When the reaction OH* + HexSH → C6H13S* + H2O (HexSH = hexanethiol) on amorphous SiO<sub>2</sub> surface bearing 4.1 OH groups per nm² (1.45 nm² supercell) is calculated with rev-vdW-DF2//r2SCAN+rVV10 (remark: r2SCAN+rVV10 missed its lab check on barriers; one patch of a glass that a learned potential made; the slab has a lower form), the E<sub>a</sub> from the adsorbed state is 1.42 eV and the energy of the transition state with respect to the separated reactants is 0.43 eV. When subsurface P_i in Rh(110) (1.6 × 10¹⁴ P atoms/cm², most stable position in the 2.15–4.3 Å depth range) is calculated with rev-vdW-DF2 (remark: this method missed its lab check on pure metals; metastable, as a structure with a displaced host atom lies lower), the P absorption energy E<sub>abs</sub> referenced to gas-phase PH<sub>3</sub> − 3/2 H<sub>2</sub> (negative values are exothermic) is 0.92 eV and the ΔE relative to on-surface P is 3.66 eV.